DFT results

With BLYP, we obtain for Heusler AlNbRu2 a formation energy of -0.66 eV/atom. With HSE06, we obtain for a sheet of B2InN3 (+0.75% in-plane uniaxial strain perpendicular to the shortest lattice vector) a calculated minimum direct band gap of 4.368 eV.